First-principles data

| Compound | Symmetry | System | Method | Remark | Hf-177 isotropic HFCC [MHz] | ¹⁷⁷Hf anisotropic hyperfine parameter b (A∥ = a + 2b) [MHz] |
|---|---|---|---|---|---|---|
| HZO | Pc | complex formed by a silicon atom occupying a hafnium lattice site and a lanthanum atom occupying a zirconium lattice site (Si_Hf–La_Zr), polar orthorhombic phase, Hf and Zr in alternate (001) planes, charge 0, spin 1/2, about C1 symmetry, nucleus: Hf with 7 O at 1.99 to 2.25 Å, 1.99 Å from the atom with the most spin | DD-PBE0 on HSE06 geometries | a lower, rearranged state exists; the isotropic part lacks core polarization | -22.2 | -0.64 |
| θ-Al2O3 | C2/m | Hf on Al's site next to a vacancy of Al, charge 0, spin 1, on the Al site with 4 O at a mean 1.77 Å and the Al site with 4 O at a mean 1.77 Å, about Cs symmetry, nucleus: Hf with 6 O at 1.83 to 2.28 Å, part of the defect, 3.36 Å from the atom with the most spin | r2SCAN on HSE06 geometries | the ground state is unsure; the isotropic part lacks core polarization | -0.05 | 0.03 |
| HfO2 | Pca21 | C on O's site next to C on O's site, charge -1, spin 1/2, on the O site with 4 Hf at a mean 2.18 Å and the O site with 4 Hf at a mean 2.18 Å, about C1 symmetry, nucleus: Hf with 6 O at 2.05 to 2.42 Å and 1 C at 2.52 Å, 2.52 Å from the atom with the most spin | DD-PBE0 on HSE06 geometries | hardly checked against measurements for such a metal; the electron may be partly the host's own; the orbital term is left out, and may be large; the isotropic part lacks core polarization | 50.6 | 6.32 |
| aluminum nitride | - | complex formed by interstitial hydrogen and a hafnium atom occupying an aluminum lattice site (H_i–Hf_Al), charge +1, spin 1/2, about Cs symmetry, nucleus: Hf with 5 N at 2.03 to 2.92 Å and 1 H at 2.08 Å, part of the defect, 2.08 Å from the atom with the most spin | DD-PBE0 on HSE06 geometries | this charge is never the stable one; the isotropic part lacks core polarization | -22.0 | 11.6 |
| HfSiO4 | I41/amd | F on O's site next to interstitial H, charge +1, spin 1/2, about C1 symmetry, nucleus: Hf with 8 O at 2.11 to 2.27 Å, 4.11 Å from the atom with the most spin | r2SCAN on HSE06 geometries | this charge is never the stable one; the isotropic part lacks core polarization | 8.07 | 0.83 |